Computed values

r2SCAN+rVV10 gives Tl₂PbS₂ (space group P3̄m1, trigonal) an ε_2 at 3 eV excluding the intraband (Drude) term of 15 and an ε_2 at 5 eV excluding the intraband (Drude) term of 8.3.